Calculated properties

When the (010) facet of BaMg<sub>2</sub>S<sub>3</sub> in #71 (d<sub>slab</sub> = 7.7 Å) is calculated with HSE, the mean distance to the nearest neighbour is 2.584 Å, the distance between the film's outermost nuclei is 5.471 Å and the shortest distance between two atoms is 2.422 Å.